Simulation summary

Q: What does DFT-r2SCAN give for a neutral vacant Ca site in Ca2Rh2Al in Immm, orthorhombic?
A: The total magnetic moment difference (cell with one vacancy minus perfect cell) is 0.00 μ_B.

Q: What does r2SCAN+U give for a neutral Ni vacancy in Nd2NiO4 in P42/ncm (remark: 4f moments left out)?
A: The total magnetic moment difference (cell with one vacancy minus perfect cell) is 0.00 μ_B.

Q: What does DFT-r2SCAN give for a neutral Zn vacancy in Zn4WN4Te in I-4?
A: The total magnetic moment difference (cell with one vacancy minus perfect cell) is 0.00 μ_B.

Task: estimate the DFT-r2SCAN result for a neutral Te vacancy in Ba4SiTe2 in I-42d.
Answer: total magnetic moment difference (cell with one vacancy minus perfect cell) 0.00 μ_B

Q: What does DFT-r2SCAN give for a neutral S vacancy in K12BaY13SbS25 in P1?
A: The total magnetic moment difference (cell with one vacancy minus perfect cell) is 0.00 μ_B.

Q: What does DFT-r2SCAN give for a neutral vacant Y site in Y2MnOs3 in P63/mmc, hexagonal?
A: The total magnetic moment difference (cell with one vacancy minus perfect cell) is 0.07 μ_B.

Q: What does DFT-r2SCAN give for a neutral vacant O site in HfAs2O7 in C2, monoclinic?
A: The total magnetic moment difference (cell with one vacancy minus perfect cell) is 0.00 μ_B.

Task: estimate the r2SCAN+rVV10 result for a neutral vacant S site in Pb2HfS4 in Pbam, orthorhombic.
Answer: total magnetic moment difference (cell with one vacancy minus perfect cell) 0.00 μ_B